## CrReRuP [I-4], no spin
r2SCAN results
calculated Eg: 0.0 eV

## Li3AuC4 [C2/m]
DD-r2SCANH with spin-orbit coupling results
calculated Eg: 4.2 eV

## YMg2Al [Cmcm]
PBE results
calculated Eg: 0.0 eV

## KSb2 [C2/m], start: r²SCAN
GW (G₀W₀@r2SCAN) results
calculated Eg: 0.8 eV

## YCuSiSe4 [I-4]
r2SCAN+rVV10 results
calculated Eg: 0.3 eV

## silver tetrafluoroaurate [I4/mcm]
HSE06 results
calculated Eg: 3.5 eV

## RbNa2ScF6 [R3]
HSE06 results
calculated Eg: 9.0 eV

## germanium monotelluride [Pnma]
HSE06 results
calculated Eg: 0.6 eV
measured: GeTe (amorphous): optical gap 0.7 eV (298 K, Tauc extrapolation, optical absorption)

## lanthanum diarsenide [P21/c]
HSE06 results
calculated Eg: 0.4 eV

## disulfur dibromide [Aea2]
HSE06 results
calculated Eg: 3.0 eV

## BeCN2 [R3m]
HSE06+D3 results
calculated Eg: 4.3 eV

## SbAsO3 [P21/c]
HSE06 results
calculated Eg: 4.4 eV

## ScTaCo6B4 [P6/mmm]
r2SCAN results
calculated Eg: 0.0 eV

## Fe2O(PO4) [C2/c]
HSE06 results
calculated Eg: 0.0 eV

## manganese(II) selenide [P4/nmm]
HSE06 results
calculated Eg: 3.1 eV
measured: MnSe (NaCl type, Fm-3m): band gap 2.5 eV

## Na2PtHg [F-43m]
r2SCAN results
calculated Eg: 0.0 eV